a free-standing (010) film of 8 cation layers cut from non-polar orthorhombic (Pbcn) Hf0.5Zr0.5O2, indexed on a 4.9 × 5.7 × 5.2 Å cell, Hf and Zr in alternate planes, bare by one-shot HSE06 on r2SCAN+rVV10 orbitals and geometries (remark: not checked against measurements; the k-mesh can miss a band edge) -> E_vac − E_CBM(bulk) at the surface with the higher vacuum level 2.43 eV, E_vac − E_CBM(bulk) at the face with the lower vacuum level 1.95 eV
monoclinic hafnia, defect pair of a F-for-O substitution and a C-for-O substitution (F_O–C_O), charge 0, spin 1/2, on the O site with 4 Hf at a mean 2.20 Å and the O site with 3 Hf at a mean 2.08 Å, about C1 symmetry, nucleus: F with 3 Hf at 2.10 to 2.34 Å, part of the defect, 2.63 Å from the atom with the most spin by DD-PBE0 on HSE06 geometries (remark: this charge is never the stable one) -> Fermi contact hyperfine constant for ¹⁹F -7.54 MHz, anisotropic hf coupling A_aniso of ¹⁹F (A∥ = A_iso + 2A_aniso) 5.09 MHz, local spin population from Voronoi analysis 0.001 electrons
a-GaZnO (Ga:Zn = 2:1), Ga atom (bonded to 4 O; 3.64 Å from the defect) at an O vacancy (charge 0; the missing O was bonded to 2 Ga and 2 Zn; nearest metals Ga at 1.4 Å, Ga at 1.6 Å, Zn at 2.1 Å, Zn at 2.6 Å and Ga at 3.4 Å) by LAK on r2SCAN geometries (remark: such values missed their lab check; a learned potential made the glass) -> nuclear quadrupole coupling constant C_Q of ⁷¹Ga 17.3 MHz
MgCp2 adsorbed on bare amorphous InGaZnO4, coverage 0.86 per nm², reacted: split into MgC5H5 (on O and Zn) and C5H5 (on In), 5 Mg-C bonds opened by HSE06-D3//r2SCAN+rVV10 (remark: not checked against measurements; one small patch, and a learned potential made the glass; other products may be lower) -> E_ads for reactive adsorption from the gas phase (negative if exothermic) -3.38 eV